Calculated properties

When HfZrN2 (P4/mmm) is calculated with PBEsol, the bulk modulus K is 281 GPa.